(10-10) ordered Sn0.5Ge0.5 surface [No. 186], terminated by SnGe over SnGe / r²SCAN / workfunction 4.30 eV
(001) Mn2SmSi2 surface [No. 139], terminated by Si over 2 Mn / r²SCAN / workfunction 4.92 eV
Heusler Ni2TiGa [Fm-3m], (111) surface, ending in half a plane of Ga over Ni / r²SCAN / workfunction 4.90 eV
(100) Ta2C surface [No. 58], terminated by a half layer of C over 2 Ta / r²SCAN / workfunction 5.14 eV
(001) Ni4NbP16 surface [No. 15], terminated by a half layer of Nb over P / r²SCAN / workfunction 4.32 eV
(110) Ag4Mg2Ba surface [No. 139], terminated by BaAg2 over Ag / r²SCAN / workfunction 2.59 eV
(001) PtCaSi3 surface [No. 107], terminated by Pt over 2 Si / r²SCAN / workfunction 4.73 eV
Tc2P3 [C2/m], (20-1) surface, ending in half a plane of TcP over TcP / r²SCAN / workfunction 4.04 eV
(001) CaAs2 surface [No. 11], terminated by As over Ca / r²SCAN / workfunction 2.77 eV
(110) Zr4YN4 surface [No. 87], terminated by ZrN over N / r²SCAN / workfunction 2.14 eV
(010) RuLa5Te2 surface [No. 55], terminated by La over Te / r2SCAN+rVV10 / workfunction 2.80 eV
V4WMo3 [Pmmm], (001) surface, ending in VMo over VW / r²SCAN / workfunction 4.67 eV